First-principles data

The adsorbed product of the step O-Hf(OMe)3* + H2O → O-Hf(OH)(OMe)2* + MeOH (earlier: Hf(OMe)4 monomer binds at O-H and loses OMe as MeOH) on α-cristobalite SiO₂(101) surface with 4.9 single silanol groups per nm² (coverage 0.61 × 10¹⁴ cm⁻²) was studied in r2SCAN on r2SCAN+rVV10 geometries (remark: the product may have lower forms), where its vacuum-level shift upon adsorption (vs. the adsorbate-free surface) equals -0.57 eV.